First-principles data

Calculations on CoInTiSe<sub>3</sub> (#11) with r2SCAN yield an electron density-of-states effective mass of 2.7 m₀, a conduction band effective density of states N<sub>c</sub> at 300 K of 1.1e+20 cm^-3, a spacing of the two lowest conduction bands in the spin channel of the CBM of 0.03 eV, an effective mass (holes) of 2.5 m₀, a valence-band density-of-states effective mass of 3.7 m₀ and a N<sub>V</sub> (300 K) of 1.8e+20 cm^-3.
With r2SCAN, we obtain for AuAlS<sub>2</sub> (#194) an electron density-of-states effective mass of 0.66 m₀, a conduction band effective density of states N<sub>c</sub> at 300 K of 1.3e+19 cm^-3, a spacing of the two lowest CBs of 0.87 eV, an effective mass (holes) of 0.72 m₀, a valence-band density-of-states effective mass of 2.8 m₀ and a N<sub>V</sub> (300 K) of 1.2e+20 cm^-3.
Calculations on Rb<sub>3</sub>Sr<sub>2</sub>CaCl<sub>9</sub> (#164) with r2SCAN+rVV10 yield an electron density-of-states effective mass of 0.45 m₀, a conduction band effective density of states N<sub>c</sub> at 300 K of 7.5e+18 cm^-3, a spacing of the two lowest CBs of 0.99 eV, an effective mass (holes) of 2.7 m₀, a valence-band density-of-states effective mass of 9.5 m₀ and a N<sub>V</sub> (300 K) of 7.3e+20 cm^-3.
Calculations on Y2SiCl2 (R-3m) with r2SCAN+rVV10 yield an electron density-of-states effective mass of 1.8 m₀, a conduction band effective density of states N<sub>c</sub> at 300 K of 5.8e+19 cm^-3, a spacing of the two lowest CBs of 2.22 eV, an effective mass (holes) of 0.98 m₀, a valence-band density-of-states effective mass of 2.4 m₀ and a N<sub>V</sub> (300 K) of 9.4e+19 cm^-3.
With r2SCAN+U, we obtain for Hg<sub>2</sub>Mn<sub>3</sub>O<sub>8</sub> (#12) an electron density-of-states effective mass of 2.2 m₀, a conduction band effective density of states N<sub>c</sub> at 300 K of 8.3e+19 cm^-3, a spacing of the two lowest conduction bands in the spin channel of the CBM of 0.14 eV, an effective mass (holes) of 5.5 m₀, a valence-band density-of-states effective mass of 7.7 m₀ and a N<sub>V</sub> (300 K) of 5.4e+20 cm^-3.
With r2SCAN+rVV10, we obtain for LiCaPaS<sub>4</sub> (#74) an electron density-of-states effective mass of 11 m₀, a conduction band effective density of states N<sub>c</sub> at 300 K of 8.8e+20 cm^-3, a spacing of the two lowest CBs of 0.05 eV, an effective mass (holes) of 1.9 m₀, a valence-band density-of-states effective mass of 2.3 m₀ and a N<sub>V</sub> (300 K) of 8.8e+19 cm^-3.
With r2SCAN+rVV10, we obtain for Rb<sub>2</sub>ReI<sub>2</sub>Cl<sub>4</sub> (#12) an electron density-of-states effective mass of 12 m₀, a conduction band effective density of states N<sub>c</sub> at 300 K of 9.8e+20 cm^-3, a spacing of the two lowest conduction bands in the spin channel of the CBM of 0.00 eV, an effective mass (holes) of 3.0 m₀, a valence-band density-of-states effective mass of 4.5 m₀ and a N<sub>V</sub> (300 K) of 2.4e+20 cm^-3.
Calculations on KCaBeBr<sub>5</sub> (#15) with r2SCAN+rVV10 yield an electron density-of-states effective mass of 0.43 m₀, a conduction band effective density of states N<sub>c</sub> at 300 K of 7.2e+18 cm^-3, a spacing of the two lowest CBs of 0.22 eV, an effective mass (holes) of 3.9 m₀, a valence-band density-of-states effective mass of 5.5 m₀ and a N<sub>V</sub> (300 K) of 3.2e+20 cm^-3.
With r2SCAN+rVV10, we obtain for Cs<sub>2</sub>RbEuCl<sub>6</sub> (#166) an electron density-of-states effective mass of 5.7 m₀, a conduction band effective density of states N<sub>c</sub> at 300 K of 3.4e+20 cm^-3, a spacing of the two lowest conduction bands in the spin channel of the CBM of 4.68 eV, an energy separation to the opposite-spin conduction band minimum of 3.97 eV, an effective mass (holes) of 4.5 m₀ and a valence-band density-of-states effective mass of 4.4 m₀.
With r2SCAN+rVV10, we obtain for Zn<sub>3</sub>PBr<sub>2</sub>Cl (#6) an electron density-of-states effective mass of 0.27 m₀, a conduction band effective density of states N<sub>c</sub> at 300 K of 3.5e+18 cm^-3, a spacing of the two lowest CBs of 0.65 eV, an effective mass (holes) of 0.48 m₀, a valence-band density-of-states effective mass of 0.97 m₀ and a N<sub>V</sub> (300 K) of 2.4e+19 cm^-3.
With r2SCAN+rVV10, we obtain for NdNaCs2Br6 (Fm-3m) an electron density-of-states effective mass of 3.9 m₀, a conduction band effective density of states N<sub>c</sub> at 300 K of 1.9e+20 cm^-3, a spacing of the two lowest CBs of 0.00 eV, an effective mass (holes) of 1.9 m₀, a valence-band density-of-states effective mass of 7.3 m₀ and a N<sub>V</sub> (300 K) of 4.9e+20 cm^-3.
With r2SCAN+rVV10, we obtain for C<sub>3</sub>H<sub>14</sub>N<sub>2</sub>O<sub>11</sub>S<sub>2</sub>U (#2) an electron density-of-states effective mass of 45 m₀, a conduction band effective density of states N<sub>c</sub> at 300 K of 7.7e+21 cm^-3, a spacing of the two lowest CBs of 0.00 eV, an effective mass (holes) of 9.5 m₀, a valence-band density-of-states effective mass of 9.2 m₀ and a N<sub>V</sub> (300 K) of 7e+20 cm^-3.
With r2SCAN+U, we obtain for Na4ZnMnO6 (C2) an electron density-of-states effective mass of 5.5 m₀, a conduction band effective density of states N<sub>c</sub> at 300 K of 3.2e+20 cm^-3, a spacing of the two lowest conduction bands in the spin channel of the CBM of 0.09 eV, an energy separation to the opposite-spin conduction band minimum of 2.53 eV, an effective mass (holes) of 2.9 m₀ and a valence-band density-of-states effective mass of 3.5 m₀.
With r2SCAN, we obtain for Ag<sub>2</sub>HfF<sub>6</sub> (#136) an electron density-of-states effective mass of 0.59 m₀, a conduction band effective density of states N<sub>c</sub> at 300 K of 1.1e+19 cm^-3, a spacing of the two lowest CBs of 1.12 eV, an effective mass (holes) of 12 m₀, a valence-band density-of-states effective mass of 10 m₀ and a N<sub>V</sub> (300 K) of 8.4e+20 cm^-3.
With r2SCAN+rVV10, we obtain for Ra2Po3 (P-1) an electron density-of-states effective mass of 0.57 m₀, a conduction band effective density of states N<sub>c</sub> at 300 K of 1.1e+19 cm^-3, a spacing of the two lowest CBs of 1.11 eV, an effective mass (holes) of 0.60 m₀, a valence-band density-of-states effective mass of 1.3 m₀ and a N<sub>V</sub> (300 K) of 3.8e+19 cm^-3.
With r2SCAN+rVV10, we obtain for Rb<sub>3</sub>YSc<sub>2</sub>Se<sub>6</sub> (#12) an electron density-of-states effective mass of 1.6 m₀, a conduction band effective density of states N<sub>c</sub> at 300 K of 5.1e+19 cm^-3, a spacing of the two lowest CBs of 0.22 eV, an effective mass (holes) of 0.67 m₀, a valence-band density-of-states effective mass of 1.3 m₀ and a N<sub>V</sub> (300 K) of 3.8e+19 cm^-3.
With r2SCAN, we obtain for ordered Zr<sub>0.5</sub>Ti<sub>0.5</sub>O<sub>2</sub> (#12) an electron density-of-states effective mass of 4.8 m₀, a conduction band effective density of states N<sub>c</sub> at 300 K of 2.6e+20 cm^-3, a spacing of the two lowest CBs of 0.06 eV, an effective mass (holes) of 4.3 m₀, a valence-band density-of-states effective mass of 6.6 m₀ and a N<sub>V</sub> (300 K) of 4.2e+20 cm^-3.
Calculations on Ru<sub>2</sub>ZrGe (#225) with r2SCAN yield an electron density-of-states effective mass of 3.5 m₀, a conduction band effective density of states N<sub>c</sub> at 300 K of 1.7e+20 cm^-3, a spacing of the two lowest CBs of 0.00 eV, an effective mass (holes) of 0.14 m₀, a valence-band density-of-states effective mass of 0.31 m₀ and a N<sub>V</sub> (300 K) of 4.4e+18 cm^-3.
Calculations on C16H14N2O (P-1) with r2SCAN+rVV10 yield an electron density-of-states effective mass of 6.7 m₀, a conduction band effective density of states N<sub>c</sub> at 300 K of 4.4e+20 cm^-3, a spacing of the two lowest CBs of 0.00 eV, an effective mass (holes) of 15 m₀, a valence-band density-of-states effective mass of 12 m₀ and a N<sub>V</sub> (300 K) of 1.1e+21 cm^-3.
With r2SCAN+rVV10, we obtain for CsRbAuP (#11) an electron density-of-states effective mass of 0.39 m₀, a conduction band effective density of states N<sub>c</sub> at 300 K of 6e+18 cm^-3, a spacing of the two lowest CBs of 0.70 eV, an effective mass (holes) of 1.6 m₀, a valence-band density-of-states effective mass of 1.5 m₀ and a N<sub>V</sub> (300 K) of 4.6e+19 cm^-3.
With r2SCAN+U, we obtain for Mn<sub>3</sub>Si<sub>3</sub>O<sub>10</sub> (#15) an electron density-of-states effective mass of 8.2 m₀, a conduction band effective density of states N<sub>c</sub> at 300 K of 5.9e+20 cm^-3, a spacing of the two lowest conduction bands in the spin channel of the CBM of 0.01 eV, an effective mass (holes) of 31 m₀, a valence-band density-of-states effective mass of 15 m₀ and a N<sub>V</sub> (300 K) of 1.4e+21 cm^-3.
Calculations on GaCrSbO<sub>6</sub> (#102) with r2SCAN+U yield an electron density-of-states effective mass of 9.4 m₀, a conduction band effective density of states N<sub>c</sub> at 300 K of 7.3e+20 cm^-3, a spacing of the two lowest conduction bands in the spin channel of the CBM of 0.00 eV, an effective mass (holes) of 7.6 m₀, a valence-band density-of-states effective mass of 5.1 m₀ and a N<sub>V</sub> (300 K) of 2.9e+20 cm^-3.
Calculations on Ba4SnSb4 (P42/nmc) with r2SCAN+rVV10 yield an electron density-of-states effective mass of 0.79 m₀, a conduction band effective density of states N<sub>c</sub> at 300 K of 1.8e+19 cm^-3, a spacing of the two lowest CBs of 0.41 eV, an effective mass (holes) of 0.64 m₀, a valence-band density-of-states effective mass of 1.3 m₀ and a N<sub>V</sub> (300 K) of 3.7e+19 cm^-3.
With r2SCAN, we obtain for NaLi2SiF8 (P2/m) an electron density-of-states effective mass of 4.9 m₀, a conduction band effective density of states N<sub>c</sub> at 300 K of 2.7e+20 cm^-3, an effective mass (holes) of 8.6 m₀, a valence-band density-of-states effective mass of 6.4 m₀, a N<sub>V</sub> (300 K) of 4.1e+20 cm^-3 and a separation of the two highest valence bands in the VBM spin channel of 0.22 eV.
Calculations on Ba2Co2ClF7 (P21/m) with r2SCAN+U yield an electron density-of-states effective mass of 26 m₀, a conduction band effective density of states N<sub>c</sub> at 300 K of 3.3e+21 cm^-3, a spacing of the two lowest conduction bands in the spin channel of the CBM of 0.00 eV, an energy separation to the opposite-spin conduction band minimum of 0.08 eV, an effective mass (holes) of 11 m₀ and a valence-band density-of-states effective mass of 9.9 m₀.
With r2SCAN, we obtain for Gd3NCl6 (P-1) an electron density-of-states effective mass of 41 m₀, a conduction band effective density of states N<sub>c</sub> at 300 K of 6.6e+21 cm^-3, a spacing of the two lowest conduction bands in the spin channel of the CBM of 0.01 eV, an effective mass (holes) of 10 m₀, a valence-band density-of-states effective mass of 9.1 m₀ and a N<sub>V</sub> (300 K) of 6.9e+20 cm^-3.
With r2SCAN+rVV10, we obtain for GdHICl (P63mc) an electron density-of-states effective mass of 50 m₀, a conduction band effective density of states N<sub>c</sub> at 300 K of 8.9e+21 cm^-3, a spacing of the two lowest conduction bands in the spin channel of the CBM of 0.00 eV, an effective mass (holes) of 1.7 m₀, a valence-band density-of-states effective mass of 4.0 m₀ and a N<sub>V</sub> (300 K) of 2e+20 cm^-3.
Calculations on KBiSn<sub>2</sub>Br<sub>8</sub> (#10) with r2SCAN+rVV10 yield an electron density-of-states effective mass of 1.4 m₀, a conduction band effective density of states N<sub>c</sub> at 300 K of 4.3e+19 cm^-3, a spacing of the two lowest CBs of 0.22 eV, an effective mass (holes) of 0.66 m₀, a valence-band density-of-states effective mass of 0.65 m₀ and a N<sub>V</sub> (300 K) of 1.3e+19 cm^-3.
Calculations on Ba<sub>4</sub>YFe<sub>3</sub>O<sub>12</sub> (#2) with r2SCAN+U yield an electron density-of-states effective mass of 5.0 m₀, a conduction band effective density of states N<sub>c</sub> at 300 K of 2.8e+20 cm^-3, a spacing of the two lowest conduction bands in the spin channel of the CBM of 0.24 eV, an effective mass (holes) of 1.7 m₀, a valence-band density-of-states effective mass of 2.0 m₀ and a N<sub>V</sub> (300 K) of 6.9e+19 cm^-3.
Calculations on PbGaSbO<sub>6</sub> (#163) with r2SCAN yield an electron density-of-states effective mass of 0.14 m₀, a conduction band effective density of states N<sub>c</sub> at 300 K of 1.3e+18 cm^-3, a spacing of the two lowest CBs of 2.61 eV, an effective mass (holes) of 5.7 m₀, a valence-band density-of-states effective mass of 19 m₀ and a N<sub>V</sub> (300 K) of 2.1e+21 cm^-3.
Calculations on C<sub>10</sub>H<sub>12</sub>CdO<sub>8</sub> (#15) with r2SCAN+rVV10 yield an electron density-of-states effective mass of 8.4 m₀, a conduction band effective density of states N<sub>c</sub> at 300 K of 6.1e+20 cm^-3, a spacing of the two lowest CBs of 0.00 eV, an effective mass (holes) of 7.2 m₀, a valence-band density-of-states effective mass of 13 m₀ and a N<sub>V</sub> (300 K) of 1.2e+21 cm^-3.
Calculations on SrMg2MnH8 (P-3m1) with r2SCAN yield an electron density-of-states effective mass of 3.4 m₀, a conduction band effective density of states N<sub>c</sub> at 300 K of 1.6e+20 cm^-3, a spacing of the two lowest conduction bands in the spin channel of the CBM of 2.25 eV, an effective mass (holes) of 4.1 m₀, a valence-band density-of-states effective mass of 9.1 m₀ and a N<sub>V</sub> (300 K) of 6.8e+20 cm^-3.